Simulation summary

orthorhombic ReMnB4 (Pmmn) / DFT (r2SCAN) / modulus of rigidity: 249 GPa / Young's modulus (Y): 570 GPa